formula, space group, system, method, remark, surface formation energy [J/m2], lab value
CsSbF6 (caesium hexafluoroantimonate), "R-3, rhombohedral", "(11-20) slab, slab thickness = 8.2 Å", PBE, -, 0.1, -
alpha-aluminium oxide, "R-3c, rhombohedral", "(0001) slab, slab thickness = 8.8 Å", PET-OMat-S+D3(BJ) (machine-learned potential), -, 2.0, "Al2O3 (R-3c): mean surface energy = 1 J/m² (from equilibrium with liquid nickel, sessile drop)"
rocksalt magnesia, -, "(110) slab, slab thickness = 8.8 Å", PW91, -, 2.2, MgO (Fm-3m): surface energy = 1.2 J/m² (298 K)
CdMnZnTe3, Imm2, "(010) surface, 6.6 Å film", LDA, doubtful: it includes the strain energy of another functional's geometry, 0.5, -